DFT results

| Crystal | Symmetry | System | Theory | Remark | Result |
|---|---|---|---|---|---|
| the aqueous cleavage of the Si-Si bond of Si(OH)3-SiH3 (a cluster model of silicon) by HO2⁻ (keeping its O-O bond) | - | 3 further explicit waters, etchant at 1 mol/L, associative path | ωB97M-V/C-PCM//B3LYP-D4 | this method missed its lab check | Gibbs energy of the product complex relative to the separated reactants (25 °C) -100.9 kJ/mol |
| monoclinic HfO2 | P21/c | Si on Hf's site, charge 0, C1 symmetry, local vibrational mode: the highest of 2, mainly a stretch of O-Si | HSE06 at r2SCAN's lattice | its lab check passed, but had no case like this | harmonic wavenumber 942 cm-1 |
| Bi2 cluster adsorbed on the bare (100) surface of distorted cubic TaN | - | most stable isomer lying flat on the surface | DFT-PBEsol | a soft, vacancy-free slab, unlike the real crystal | shortest Bi-Bi distance within the cluster 3.01 Å; shortest distance to a surface Ta atom 3.01 Å; net Bader charge on the cluster -0.53 e; net Hirshfeld spin moment on the cluster 0.0 μB; adhesion energy against the free cluster frozen in this shape (positive if bound) 3.95 eV |
| Hf$_{0.5}$Zr$_{0.5}$O$_2$ on SiO$_2$/Si(001) | - | mean line of the regular Si atoms inside the amorphous SiO2 on the channel's lower face in a stack | r2SCAN ΔSCF on HSE06 geometries | one small model of the interface; includes this model's interface dipole | core-level Si 2p binding energy (from the valence band maximum of Si, calibrated to one measured line) 103.29 eV |
| a-InGaZnO$_4$ (cooling rate 270 K/ps) | - | In atom (with a share of the trapped electrons; neighbours O at 2.08, 2.10 and 2.23 Å; nearest metal Zn at 2.66 Å; 1.57 Å from the defect) at an O vacancy holding one H (charge -1; as H on metal; the missing O was bonded to 1 In and 3 Zn; nearest metals In at 1.6 Å, In at 1.8 Å, Zn at 2.0 Å, Zn at 3.6 Å and In at 3.9 Å) | r2SCAN ΔSCF | not checked against measurements; a learned potential made the glass; metals trap two of the electrons, and in HSE06 such forms are almost never as stable as charge +1; includes a lasting rearrangement of the glass; without the cell's charged background, about 0.2 eV higher per unit of positive charge | core-level In 3d binding-energy shift (relative to its element's mean in the defect-free film) 0.43 eV |
| decomposition of surface-bound CH$_2$NH$_2$ to surface-bound CH$_2$NH and hydrogen adatom on Mo(111) | - | - | rev-vdW-DF2 | - | N-H distance in the transition state (breaking bond) 1.49 Å; magnitude of the transition state's imaginary frequency (rigid slab) 1276 cm-1; net Bader charge on the adsorbate in the transition state -0.84 e; zero-point correction to the forward barrier -0.24 eV |
| monoclinic (P21/c) Hf0.5Zr0.5O2 with Te on 12.5% of the cation sites | - | stress-free, one quasi-random Hf14Zr14Te4O64 cell | r2SCAN+rVV10 | not checked against measurements | energy relative to the polar Pca21 phase -34.9 meV per formula unit |
| the aqueous equilibrium [Ir(NH3)4(H2O)2]³⁺ + NH3 ⇌ [Ir(NH3)5(H2O)]³⁺ + H2O | - | - | r2SCAN-D4/SMD//B3LYP-D4 with no outer waters | the same calculation in ωB97M-V/SMD missed its lab check; the method's mean absolute error on like measurements is 8.8 log units | log10 of the binding constant at 25 °C 11.9 |
| Gd-doped anatase TiO$_2$ with 2 Gd substituting for Ti and 1 oxygen vacancy per 12 formula units | - | lowest-energy configuration found, zero stress, space group P1, axes of the ideal anatase cell with a ≤ b | PBEsol on r2SCAN+rVV10 geometries | this method missed its lab check; the anatase cell is partly reconstructed | optical permittivity along a 5.98; optical permittivity along b 5.74; optical permittivity along c 6.02 |
| Si-Si scission by HF$_2$⁻(aq) (Si model cluster: Si(OH)$_2$F-SiH$_3$) | - | 3 additional explicit water molecules, 1 M etchant, associative mechanism | ωB97M-V/SMD//B3LYP-D4 | this method missed its lab check; in ωB97M-V/SMD it lies below a neighboring minimum, so is no barrier from that side | Gibbs energy of the third transition state relative to the separated reactants (H transfer, 25 °C) 36.4 kJ/mol |
| dried amorphous SiO2, with strained, exposed Si and 1.4 free OH per nm² | - | Si atom (in HI2Si; bonded to H and 2 I, and to O of the surface) of reacted SiH2I2 (split into HI2Si (on O) and H (on Si)), coverage 0.69 per nm² | r2SCAN ΔSCF on r2SCAN+rVV10 geometries | its lab check passed, but had no case like this; one small patch, and a learned potential made the glass; the surface is metastable, as it has a lower form; other products may be lower | core-level Si 2p3/2 binding energy (from the vacuum level of the adsorbate-free surface, calibrated to one measured line) 107.92 eV; core-level Si 2p3/2 binding-energy shift (relative to the substrate's own line) -0.89 eV; initial-state part of the Si 2p3/2 shift (relative to the substrate's own line) -0.13 eV; final-state (screening) part of the Si 2p3/2 shift (relative to the substrate's own line) -0.76 eV |
| Al$_2$O$_3$ | R$\bar{3}$c, No. 167 | corundum-type, under uniaxial compressive stress along [0001] | DFT-r2SCAN | - | true compressive stress (at 0.8% compressive strain) 3.73 GPa; true compressive stress (at 2% compressive strain) 9.38 GPa; true compressive stress (at 4% compressive strain) 18.9 GPa; true compressive stress (at 6% compressive strain) 28.5 GPa; true compressive stress (at 8% compressive strain) 38.3 GPa; true compressive stress (at 10% compressive strain) 48.1 GPa |
| CsCl-type AlRu | - | S$_\text{Al}$ defect | RPBE | not checked against measurements | relaxation volume -2.5 Å³; slope of the formation energy with tensile biaxial strain in the (001) plane 33 meV/%; slope of the formation energy with tensile strain under uniaxial stress along [100] 11 meV/% |
| ordered Hf$_{0.5}$Zr$_{0.5}$O$_2$ | Pc, No. 7 | V$_\text{O}$-V$_\text{O}$ associate, polar orthorhombic phase, Hf and Zr in alternate (001) planes, charge -1, spin 1/2, on the O site with 2 Hf and 2 Zr at a mean 2.19 Å and the O site with 2 Hf and 2 Zr at a mean 2.19 Å, about C1 symmetry, nucleus: Hf with 7 O at 2.04 to 2.26 Å, 3.5 Å from the atom with the most spin | PBEsol on HSE06 geometries | this charge is never the stable one | net spin on the atom (in its Voronoi cell) 0.014 electrons |
| Al$_9$Ni$_2$Sr | P6/mmm, No. 191 | relaxed using the r2SCAN functional | DFT-HSE06 | - | product ρλ of resistivity and mean free path (constant mean free path, along a) 22.4 ×10⁻¹⁶ Ω m²; product ρλ of resistivity and mean free path (constant mean free path, along c) 16.0 ×10⁻¹⁶ Ω m²; product ρλ of resistivity and mean free path (constant mean free path, from the conductivity's mean over directions) 19.7 ×10⁻¹⁶ Ω m² |
| Y/Nb-substituted BaTiO$_3$ in the perovskite structure (1 Ti-site Y and 1 Ti-site Nb per 8 f.u.) | - | most favorable arrangement found, cell and ions relaxed, space group Cm (No. 8), referred to pseudo-cubic axes a ≤ b ≤ c | DFT (LDA) | not checked against measurements | lattice constant a 3.995 Å; lattice constant b 3.995 Å; lattice constant c 4.068 Å; volume per formula unit 64.92 Å³; mean bond angle at the anions that join octahedra 172.1 degrees; largest deviation of a cell angle from 90° 0.2 degrees |